Zn migration by the vacancy mechanism in Ni2Si (Pnma) (on Ni's site, paired with a vacancy of Ni, axes b < a < c) was studied in PBEsol on r2SCAN geometries (remark: not checked against measurements; activation energies built on it missed their lab check), where its migration barrier (along [010]) equals 1.30 eV, its upper bound on the migration barrier (in all three dimensions) equals 1.50 eV and its top of the highest hop in which the guest moves (above the lowest guest-vacancy pair) equals 1.22 eV.
Within r2SCAN+rVV10 with HSE06 band edges, Fe on Cd's site in Mg3CdTe4 (P-43m) (an ordered alloy) (remark: spin-orbit coupling matters here, and is left out; less sure for a partly filled d or f shell; the host's gap may be too narrow; this method missed its lab check) is found to have a transition level above valence band (+1/0) of 0.77 eV, a transition level below conduction band (+1/0) of 1.98 eV, a transition level above valence band (0/-1) of 2.41 eV and a transition level below conduction band (0/-1) of 0.35 eV.
The reaction Hf-O + H2O → Hf-OH + H-O of one molecule with one Hf-O bond in glassy La2Hf2O7 (one site chosen for a low-lying TS, bond length 2.03 Å, attacked Hf neighbors: 6 O, leaving O neighbors: 1 Hf + 3 La, angles to the bond: 87°, 95°, 96°) was studied in rev-vdW-DF2 on r2SCAN+rVV10 geometries (remark: the same calculation in r2SCAN+rVV10 missed its lab check on reaction energies; a learned potential made the glass; other bonds change too; the search is unsure in glasses with a metal; the molecule falls apart with no barrier; the attacked bond doesn't fully break; the energy may include a settling of the glass), where its reaction energy (from the free gas and the empty glass, negative if favourable) equals -0.39 eV.
Within HSE06, the nitrogen-vacancy–hydrogen complex near the interface of Al2O3-capped GaN(0001) (depth 0.9 Å in the GaN, N-polar (000-1) face against Al2O3, interface 2) (remark: one site in one model; includes a wider rearrangement of the stack; not checked against measurements) is found to have a binding energy (positive if bound) relative to a free H atom (charge +1 before and after) of 0.92 eV and a binding energy (positive if bound) relative to a free H atom (Fermi level at the CBM of GaN) of 1.75 eV.
Within r2SCAN, an O atom (bonded to 2 In and 1 Zn; 3.11 Å from the defect) at an O vacancy (charge 0; the missing O was bonded to 3 In; nearest metals In at 1.9 Å, In at 2.0 Å, In at 2.6 Å, Ga at 2.7 Å and Ga at 3.2 Å) in amorphous In-Ga-Zn-O (In:Ga:Zn = 2:1:3) (remark: not checked against measurements; a learned potential made the glass; with the core hole its sign may differ) is found to have an initial-state O 1s binding-energy shift (relative to its element's mean in the defect-free film) of -0.64 eV and an initial-state O 1s binding-energy shift (relative to the same atom without the defect) of -0.12 eV.
Within HSE06, Be incorporated on the Ti sublattice (Be_{Ti}) in PZT 50/50 (Pb2ZrTiO6) (R3m) is found to have a distance from the Be atom to its nearest neighbour, O (charge 0) of 1.57 Å, a displacement of the Be atom from the lattice site (charge 0) of 0.89 Å, a distance from the Be atom to its nearest neighbour, O (charge -2) of 1.57 Å and a displacement of the Be atom from the lattice site (charge -2) of 0.85 Å.
Within r2SCAN, Be on Mo's site in amorphous Mo2C (mean over sites) (remark: not checked against measurements; a learned potential made the glass; sites were chosen for an easy hop of the host's atom) is found to have a binding energy to a neighbouring Mo vacancy (positive if they attract) of 0.01 eV, a barrier to hop into a neighbouring Mo vacancy of 0.69 eV and an activation energy of the vacancy hop relative to Mo's own (barrier difference less binding) of -0.18 eV.
one Ni interstitial in phosphorus-doped silica glass with one P per eight Si (charge q = 0, average of all cells) was studied in DD-PBE0 on r2SCAN geometries (remark: not checked against measurements; the glass is a bond-switching model; an electronic state is unsure), where its barrier to migrate 10 Å from its lowest site equals 2.24 eV.
Mg substituting for Rh at the Σ3 (111)[1-10] symmetric tilt grain boundary in CsCl-type RhAl (one solute atom per 0.61 nm²) was studied in r2SCAN (remark: not checked against measurements; the fracture surfaces are metastable), where its Rice-Wang change in the work of separation per solute atom (negative if embrittling) (solute left where the cleavage finds it) equals -1.18 eV, its change in the work of separation per area (solute left where the cleavage finds it) equals -0.31 J/m² and its free-surface segregation energy from a substitutional site in bulk RhAl (negative if bound) (solute left where the cleavage finds it) equals -2.62 eV.
Within r2SCAN, an O atom (bonded to 2 Ga and 1 Zn; 2.92 Å from the defect) at an O vacancy (charge 0; the missing O was bonded to 2 Ga and 2 Zn; nearest metals Ga at 1.3 Å, Zn at 1.8 Å, Zn at 2.0 Å, Ga at 2.4 Å and Ga at 3.2 Å) in amorphous In-Ga-Zn oxide (In:Ga:Zn = 1:2:1) (remark: not checked against measurements; a learned potential made the glass; includes a lasting rearrangement of the glass; with the core hole its sign may differ) is found to have an initial-state O 1s binding-energy shift (relative to its element's mean in the defect-free film) of 0.20 eV and an initial-state O 1s binding-energy shift (relative to the same atom without the defect) of 0.12 eV.
An O atom (neighbours Ga at 1.90 Å (which has 4 O), Ga at 1.91 Å (4 O), In at 2.31 Å (7 O), In at 2.63 Å (5 O); 2.82 Å from the defect) at an O vacancy holding two H (charge 0; as two H on metals; the missing O was bonded to 2 In and 2 Zn; nearest metals In at 2.0 Å, Zn at 2.0 Å, Zn at 2.2 Å, In at 2.7 Å and Ga at 3.3 Å) in amorphous InGaZnO4 generated with a cooling rate of 3 K/ps was studied in r2SCAN ΔSCF (remark: not checked against measurements; a learned potential made the glass), where its core-level O 1s binding-energy shift (relative to its element's mean in the defect-free film) equals 0.25 eV.
Within PBEsol, the band of the C-C stretch of CH bonded to two C and Ru (the higher in wavenumber of 2 such; 2 modes per cell) at the reacting site after the step RuCp2 → Ru(C5H5)* + C5H5* on bare (111)-oriented Cu (lateral cell size 0.9 nm²) (remark: such values missed their lab check in r2SCAN+rVV10; the product may have lower forms) is found to have a harmonic wavenumber (intensity-weighted mean) of 1352 cm-1.
Within rev-vdW-DF2//r2SCAN+rVV10, the etch step (*Si)2SnF2 → the surface without it + SnF2(g) (SnF2 leaving; once the site has reacted with 1 F2; Sn in place of the reacting Si atom) on Si(100)-(2×1), with one F on each dimer atom (1.18 nm² cell) (remark: r2SCAN+rVV10 missed its lab check on desorption; the product is barely a minimum) is found to have a desorption energy of the gaseous product of 0.74 eV.
Within rev-vdW-DF2, the band of the O-H stretch of OH bonded to Si (one mode per cell) at the reacting site after the step O-H* + HfCl4 → O-HfCl3* + HCl on β-Si3N4(0001) surface terminated with 6.0 OH and 6.0 NH per nm² (lateral cell size 1.5 nm²) (remark: not checked against measurements; the product may have lower forms) is found to have an infrared intensity (per cell, field normal to the surface) of 35 km/mol.
Within binary-encounter-Bethe (BEB) theory on G0W0 levels//ωB97X-D3(BJ), gaseous SiMe3(NEtMe) (name: (ethylmethylamino)trimethylsilane) (remark: not checked against measurements) is found to have an electron-impact ionization rate coefficient (Maxwellian electrons, kT = 2 eV) of 6.2e-16 m³/s, an electron-impact ionization rate coefficient (Maxwellian electrons, kT = 3 eV) of 4.9e-15 m³/s, an electron-impact ionization rate coefficient (Maxwellian electrons, kT = 5 eV) of 3.2e-14 m³/s and an electron-impact ionization rate coefficient (Maxwellian electrons, kT = 10 eV) of 1.7e-13 m³/s.
Within LDA, MoSSe (Se-Mo-S upward) sliding atop MoSSe (S-Mo-Se upward) from AbA BcB to AbA CaC stacking (ε_xx = ε_yy = +2%, atomic planes listed from the bottom, A/B/C for anions and a/b/c for cations) (remark: the same calculation in r2SCAN+rVV10 missed its lab check) is found to have a width of a shear domain wall (Frenkel-Kontorova model) of 3.37 nm.
Diffusion of the Re_{Ta}-V_{Ta} complex in WC-type tantalum mononitride (path: the lowest for long-range travel within one plane) was studied in PBEsol (remark: a rival form or path lies close; not checked against measurements), where its migration barrier at a hydrostatic volume change of -1.5% equals 3.901 eV, its migration barrier at a hydrostatic volume change of +1.5% equals 3.521 eV, its migration barrier at -2% biaxial strain in the (001) plane equals 4.156 eV, its migration barrier at +2% biaxial strain in the (001) plane equals 3.191 eV, its migration barrier at -1% strain under uniaxial stress along [100] in the most favourable orientation equals 3.723 eV and its migration barrier at +1% strain under uniaxial stress along [100] in the most favourable orientation equals 3.582 eV.
Within rev-vdW-DF2, Ta on one Si site 5.1 Å below the Si-terminated C49-TiSi2(021) surface (a<c<b cell choice) (remark: the real surface would probably be partly covered by its own adatoms) is found to have a height of Ta above the clean surface's top atoms of -4.95 Å, a displacement of Ta from the lattice site of 0.14 Å, a distance from Ta to the nearest Si of 2.59 Å, a distance from Ta to the nearest Ti of 2.69 Å, a Bader charge of Ta of 0.47 e and a largest displacement of a host atom of 0.20 Å.
A vanadium substitutional in carbon (C) (Fd-3m) (charge 0, spin 1/2, about D2d symmetry, nucleus: C with 3 C at 1.50 to 1.51 Å and 1 V at 1.81 Å, 1.81 Å from the atom with the most spin, mean of 4 alike) was studied in r2SCAN on HSE06 geometries (remark: in a test radical the isotropic part was over 25% off the all-electron value), where its isotropic ¹³C hyperfine coupling a equals -15.1 MHz and its axial ¹³C hyperfine coupling b (A∥ = a + 2b) equals -0.66 MHz.
Within ωB97M-V/C-PCM//B3LYP-D4, the Si-N cleavage reaction in silicon nitride wet etching by aqueous OH⁻ (model cluster SiF3-NHSiH3) (4 extra explicit H2O, [etchant] = 1 M, associative pathway) (remark: this method missed its lab check) is found to have a Gibbs energy of the reactant complex relative to the separated reactants (25 °C) of 5.5 kJ/mol, a Gibbs energy of the first intermediate relative to the separated reactants (adduct, 25 °C) of -75.9 kJ/mol, a Gibbs energy of the second transition state relative to the separated reactants (H transfer, 25 °C) of -17.6 kJ/mol, a Gibbs energy of the second intermediate relative to the separated reactants (adduct, 25 °C) of -25.3 kJ/mol, a Gibbs energy of the third intermediate relative to the separated reactants (adduct, 25 °C) of -36.5 kJ/mol and a Gibbs energy of the product complex relative to the separated reactants (25 °C) of -94.4 kJ/mol.
Within LAK on r2SCAN geometries, a Zn atom (bonded to 4 O and 1 H; to 4 O without the defect; 1.84 Å from the defect) at an O vacancy with one H 3.7 Å away (charge -1; as H on metal; the missing O was bonded to 1 Ga and 3 Zn; the metals nearest to the vacant site are Ga at 1.3 Å, Ga at 1.7 Å, Zn at 2.3 Å, Zn at 3.3 Å and Zn at 3.4 Å) in amorphous In-Ga-Zn-O (In:Ga:Zn = 1:3:6) (remark: such values missed their lab check; a learned potential made the glass; metals trap two of the electrons, and in HSE06 such forms are almost never as stable as charge +1) is found to have a quadrupole coupling C_Q of ⁶⁷Zn of 24.0 MHz.
AlH2(EtCp) adsorbed on Al-terminated Ni2Al3(10-11) was studied in optB88-vdW//rev-vdW-DF2 (remark: the same calculation in rev-vdW-DF2 missed its lab check on binding energies; an adsorbate's ring lies on the surface, and has nearly left its metal), where its harmonic free energy of adsorption at 10 Pa (200 °C) equals -0.90 eV, its harmonic free energy of adsorption at 10 Pa (300 °C) equals -0.56 eV and its harmonic free energy of adsorption at 10 Pa (400 °C) equals -0.22 eV.
Within HISS, an As vacancy with added F near the interface of Al2O3 on cation-terminated In0.5Ga0.5As(001) (2.0 Å into the In0.5Ga0.5As from interface 1, the upper cation-terminated (001) face of In0.5Ga0.5As against Al2O3) (remark: one site in one model; the same calculation in HSE06 missed its lab check) is found to have a transition level above valence band of In0.5Ga0.5As (+2/0) of 0.35 eV.
A surface Hf atom (bonded to 3 O and 4 F, and to O of the adsorbate; 2.1 Å below the adsorbate-free surface's top heavy atom) beside intact adsorbed CF3COOH on fluorinated monoclinic HfO2(-111) with a surface F density of 18.3 × 10¹⁴ cm⁻² (adsorbate coverage of 0.76 per nm²) was studied in PBEsol ΔSCF on r2SCAN+rVV10 geometries (remark: its lab check passed, but had no case like this; the surface is metastable, as it has a lower form; its calibration, in a metal, may not carry over; a bond of the surface opens; less sure for a transition metal in a compound), where its core-level Hf 4f7/2 binding energy (from the vacuum level of the adsorbate-free surface, calibrated to one measured line) equals 24.32 eV.
wurtzite GaN with Be on 4.17% of the cation sites and Hf on 4.17% of the cation sites (stress-free, one quasi-random Ga44Be2Hf2N48 cell, uniform polarization reversal through the layered hexagonal structure) was studied in LDA (remark: the same calculation in r2SCAN+rVV10 missed its lab check; real films switch at far lower fields), where its intrinsic coercive field from the path's steepest slope (forward) equals 35.4 MV/cm and its intrinsic coercive field from the path's steepest slope (backward) equals 34.5 MV/cm.
the aqueous reaction Cl2 + Si2H6 → SiH3Cl + SiH3Cl (undissociated solutes at 1 mol L⁻¹ in pure water, no explicit solvent molecules) was studied in PBE0-D3(BJ)/SMD//B3LYP-D4 (remark: checked against only a few measurements), where its Gibbs energy of reaction at 25 °C equals -344.1 kJ/mol.
Within r2SCAN, an In atom (with a share of the trapped electrons; neighbours O at 2.17, 2.18, 2.19 and 2.20 Å; H at 2.41 Å; nearest metal Ga at 2.71 Å; 2.07 Å from the defect) at an O vacancy with one H 2.3 Å away (charge -1; as H on metal; the missing O was bonded to 3 In and 1 Ga; the metals nearest to the vacant site are Ga at 1.8 Å, In at 2.1 Å, In at 2.3 Å, In at 2.7 Å and Zn at 3.0 Å) in amorphous In-Ga-Zn oxide (In:Ga:Zn = 3:1:2) (remark: not checked against measurements; a learned potential made the glass; the structure isn't a minimum in HSE06; it may ionize in a larger cell; metals trap two of the electrons, and in HSE06 such forms are almost never as stable as charge +1; without the cell's charged background, about 0.2 eV higher per unit of positive charge; with the core hole its sign may differ) is found to have an initial-state In 1s binding-energy shift (relative to its element's mean in the defect-free film) of -0.17 eV and an initial-state In 1s binding-energy shift (relative to the same atom without the defect) of 0.05 eV.
Within r2SCAN + one-dimensional multiphonon theory with HSE06 coupling, B on Si's site next to Ge on Si's site in alpha-quartz SiO2 (P3221) (net spin 1 μB at charge 0 and 0 μB at charge -1) (remark: from an extrapolated curve; other routes probably dominate; near or past the s-wave limit, so it only shows fast capture; such values missed their lab check badly, and real capture can be far faster) is found to have a direct multiphonon capture cross-section at 300 K (hole capture at charge -1) of 1.4e-13 cm².
the reaction SiH3N(CH3)2* → N(CH3)2* + SiH3* on Co/Si-terminated CoSi(100) precovered with 2.6 acac per nm² (1.56 nm² cell, acac: acetylacetonate) was studied in RPBE//rev-vdW-DF2 (remark: only an estimate, as no saddle converged), where its energy of the transition state relative to the gas-phase reactant equals 1.85 eV.
Within r2SCAN+rVV10, the reaction O-H* + Zr(NMe2)4 → O-Zr(NMe2)3* + HNMe2 (first ligand exchange) on chlorinated α-Al2O3(0001) with 5.1 on-top Cl and 5.1 bridging OH per nm² (1.37 nm² slab cell) (remark: this method missed its lab check on barriers; a higher saddle may lie on the way; a lower path may exist) is found to have an activation barrier (from an intermediate) of 3.55 eV, a transition-state energy (relative to the separated reactants) of 0.90 eV and a reverse barrier (from an intermediate) of 2.81 eV.
Within optB88-vdW//rev-vdW-DF2, the reaction Si3H8* → SiH3SiHSiH3* + H* on Si-terminated tetragonal MoSi2(112) precovered with 5.6 I per nm² (1.24 nm² cell) (remark: not checked against measurements; the surface itself rearranges; the layer rearranges into a higher form than its reference, and a lower one may exist; the search may have missed a lower arrangement of the layer) is found to have a reaction energy (each species adsorbed separately) of 0.14 eV.
Within HSE06 (relaxed in HSE06), interstitial F in amorphous Ga-Zn oxide (Ga:Zn = 1:2) (at a site where it rests at charge -1 as a fluoride ion, with F bonded to Zn at 2.00 Å, Zn at 2.15 Å, Zn at 2.24 Å, Fermi level at the conduction band minimum, against ½F2) (remark: a learned potential made the glass; not checked against measurements; one site in one model) is found to have a formation energy (charge -1) of -4.03 eV.